Al8Cu4Ba in I4/mmm; r2SCAN+rVV10; ρ_calc: 4.88 g cm⁻³; signed distance to the hull of all other phases (positive above): 54 meV/atom; crystal binding energy relative to isolated atoms: 3.96 eV per atom; D(E_F): 0.23 per eV per atom
PdSe2 in Pa-3; r2SCAN+rVV10; ρ_calc: 7.35 g cm⁻³; crystal binding energy relative to isolated atoms: 3.58 eV per atom; D(E_F): 0.588 per eV per atom [experiment: PdSe2 (distorted pyrite-type orthorhombic, Pbca): density = 6.77 g/cm³]
FeSrNaF6 in P2_12_12_1; DFT-PBEsol; ρ_calc: 3.58 g cm⁻³; signed distance to the hull of all other phases (positive above): 4 meV/atom
In3Au4Li2 in C2/m; DFT-r2SCAN; ρ_calc: 11.44 g cm⁻³; signed distance to the hull of all other phases (positive above): 72 meV/atom; crystal binding energy relative to isolated atoms: 3.04 eV per atom; D(E_F): 0.29 per eV per atom
SnPd5Y in P4/mmm; DFT-r2SCAN; ρ_calc: 9.76 g cm⁻³; signed distance to the hull of all other phases (positive above): 17 meV/atom; crystal binding energy relative to isolated atoms: 4.70 eV per atom; D(E_F): 0.18 per eV per atom
La11YAu12Bi16 in P-4; HSEsol; ρ_calc: 11.36 g cm⁻³; signed distance to the hull of all other phases (positive above): 2 meV/atom
Cu9BaGe4 in I4/mcm; DFT-r2SCAN; ρ_calc: 8.10 g cm⁻³; signed distance to the hull of all other phases (positive above): -15 meV/atom; crystal binding energy relative to isolated atoms: 3.92 eV per atom; D(E_F): 0.18 per eV per atom
CsZnTl4 in Immm; DFT-r2SCAN; ρ_calc: 7.95 g cm⁻³; signed distance to the hull of all other phases (positive above): 3 meV/atom; crystal binding energy relative to isolated atoms: 1.85 eV per atom; D(E_F): 0.30 per eV per atom
GaCoMn in I4mm, spin polarization neglected; DFT-r2SCAN; ρ_calc: 8.99 g cm⁻³; crystal binding energy relative to isolated atoms: 3.39 eV per atom; D(E_F): 1.29 per eV per atom
Cu2InO4 in I41/a; DFT-r2SCAN; ρ_calc: 7.04 g cm⁻³; signed distance to the hull of all other phases (positive above): 2 meV/atom; crystal binding energy relative to isolated atoms: 4.18 eV per atom
KSmSe2 in R-3m; r2SCAN+rVV10; ρ_calc: 4.87 g cm⁻³; signed distance to the hull of all other phases (positive above): -172 meV/atom
kotulskite (PdTe) in P63/mmc; DFT-r2SCAN; ρ_calc: 8.94 g cm⁻³; signed distance to the hull of all other phases (positive above): 23 meV/atom; crystal binding energy relative to isolated atoms: 3.53 eV per atom; D(E_F): 0.53 per eV per atom [experiment: density = 9.18 g/cm³ (kotulskite, nickeline type), cohesive energy = 626 kJ/mol, or 3.24 eV per atom (heats of formation)]
GeTe2 in P21/c; r2SCAN+rVV10; ρ_calc: 5.05 g cm⁻³; signed distance to the hull of all other phases (positive above): 29 meV/atom; crystal binding energy relative to isolated atoms: 3.04 eV per atom
Pd5TcSc6 in Cmmm; DFT-r2SCAN; ρ_calc: 7.08 g cm⁻³; signed distance to the hull of all other phases (positive above): -7 meV/atom; crystal binding energy relative to isolated atoms: 5.07 eV per atom; D(E_F): 0.57 per eV per atom
BaSi6N8 in Imm2; DFT-r2SCAN; ρ_calc: 3.86 g cm⁻³; signed distance to the hull of all other phases (positive above): -12 meV/atom; crystal binding energy relative to isolated atoms: 5.88 eV per atom
wurtzite GaP in P6_3mc; DFT-r2SCAN; ρ_calc: 4.13 g cm⁻³; signed distance to the hull of all other phases (positive above): 10 meV/atom; crystal binding energy relative to isolated atoms: 3.63 eV per atom [experiment: GaP (F-43m): density = 4.13 g/cm³ (theoretical density), cohesive energy = 163 kcal/mol]
ordered Mg0.75Zn0.25S in Pmn2_1; DFT-r2SCAN; ρ_calc: 2.53 g cm⁻³; signed distance to the hull of all other phases (positive above): 24 meV/atom; crystal binding energy relative to isolated atoms: 3.77 eV per atom
ZrGeTe4 in Cmc21; r2SCAN+D4; ρ_calc: 6.14 g cm⁻³; signed distance to the hull of all other phases (positive above): -28 meV/atom
BiK3Te3 in P2_13; r2SCAN+rVV10; ρ_calc: 4.34 g cm⁻³; signed distance to the hull of all other phases (positive above): -13 meV/atom; crystal binding energy relative to isolated atoms: 2.78 eV per atom
clinopyroxene ZnSiO3 in C2/c; r2SCAN+rVV10; ρ_calc: 4.32 g cm⁻³; signed distance to the hull of all other phases (positive above): 14 meV/atom; crystal binding energy relative to isolated atoms: 5.51 eV per atom [experiment: ZnSiO3 (amorphous): density = 3.86 g/cm³ (glass)]
RbAs in P2_12_12_1; DFT-r2SCAN; ρ_calc: 3.81 g cm⁻³; signed distance to the hull of all other phases (positive above): -18 meV/atom; crystal binding energy relative to isolated atoms: 2.37 eV per atom
Ba8LaZr7O24 in Pm-3m; r2SCAN0; ρ_calc: 6.19 g cm⁻³; signed distance to the hull of all other phases (positive above): 81 meV/atom
Cs7SrPd4I24 in Fmm2; HSEsol; ρ_calc: 5.23 g cm⁻³; signed distance to the hull of all other phases (positive above): 34 meV/atom
Zr2PSe2 in R-3m; r2SCAN+rVV10; ρ_calc: 5.50 g cm⁻³; signed distance to the hull of all other phases (positive above): 5 meV/atom; crystal binding energy relative to isolated atoms: 5.75 eV per atom; D(E_F): 0.30 per eV per atom